First-principles data

crystal & symmetry & theory & result \\
\hline
β-Mg2P2O7 & C2/m, no. 12 & GW (G0W0 from r²SCAN) & calculated E_g^dir 9.45 eV; Z_VBM 0.82; spectral weight of the quasiparticle peak at the CBM 0.87 \\
Bi4SiTe7 & P-3m1, no. 164 & HSE06 & calculated E_g^dir 0.92 eV; calculated E_g^SOC 0.00 eV \\
CuAsS2 & Pna2_1, no. 33 & HSE06 & calculated E_g^dir 1.12 eV; calculated E_g^SOC 1.11 eV \\
CsBr3 & Pnma, no. 62 & HSE06 & calculated E_g^dir 3.36 eV; calculated E_g^SOC 3.19 eV \\